First-principles data

Mn<sub>3</sub>AlC (manganese aluminum carbide) (space group Pm-3m), (110) surface, terminated by half a layer of Mn, with MnAlC beneath; r2SCAN; directionally averaged tensile surface stress: 1.5 N/m
(110)-oriented BaAgAsS<sub>3</sub> surface (space group C2/m), BaAgS-terminated, with S beneath; r²SCAN+rVV10; directionally averaged tensile surface stress: 0.2 N/m
Ca5TeSe4 (space group I4/m), (310) surface, ending in Ca over Ca3TeSe4; r²SCAN+rVV10; directionally averaged tensile surface stress: 1.0 N/m
Ba<sub>2</sub>ZnSb<sub>2</sub> (barium zinc antimonide) (space group Ibam), (010) surface, Ba-terminated, with Sb beneath; r²SCAN+rVV10; directionally averaged tensile surface stress: 0.5 N/m